Simulation summary

transition-state theory on optB88-vdW//r²SCAN+rVV10 (no better than guessing on published processes) predicts that the initial uptake of MoO2Cl2 with no inhibitor on clean (110) surface of molybdenum in comparison with amorphous InGaZnO₄ bearing 6.9 OH per square nanometer (P_prec = 10 Pa) (remark: r2SCAN+rVV10 missed its lab check on sticking probabilities; first steps on ideal surfaces, not a film's selectivity; one patch of a glass that a learned potential made; the slab has a lower form; this approach missed its lab check on selectivity; uptake on InGaZnO4 may be too high; uptake on Mo(110) may be too high) has a log10 of the uptake rate ratio of Mo(110) to InGaZnO₄ at 250 °C of 0.0.